Calculated properties

When Ba2MgGe2 (space group P4/mbm) is calculated with r2SCANh (remark: the magnetic order is undecided), the largest atomic moment is 0.06 μB and the magnetisation is 0.03 T.